* Hf-Zr-Mn-Al compound HfZr₂Mn₈Al [Cm], (111)-oriented surface: r²SCAN surface energy σ 2.0 J/m²
* yttrium cobalt germanide (YCoGe) [Pnma]: r²SCAN bulk modulus B0 94 GPa
* ordered Hg₀.₅Zn₀.₅Te [P4̄m2]: r²SCAN+rVV10 calculated energy gap 0.5 eV
* Ta5Nb4 [Fmmm]: r²SCAN mean atomic volume 18 Å³/atom
* strontium rhodium hafnium oxide (Sr₂RhHfO₆) [P2₁/c]: r²SCAN formation energy from the elements -2.8 eV per atom
* Sc-Ti-Co compound Sc₄TiCo₅ [P4/mmm]: r²SCAN calculated density 5.78 g/cc, energy relative to the most stable decomposition products 6 meV atom⁻¹, cohesive energy (E_coh) 4.75 eV per atom, DOS at the Fermi level 0.35 per eV per atom
* CsPbBr2Cl [Cmcm]: HSEsol magnetic moment per atom 0.0 Bohr magnetons per atom
* Ba2(O2)F2 [C2/m], (001) surface: band alignment in G0W0 (on r²SCAN's bands) (remark: about 0.9 eV less on a face of like energy) IP (G0W0) 6.70 eV, E_vac − E_CBM (G0W0, most stable face) 0.46 eV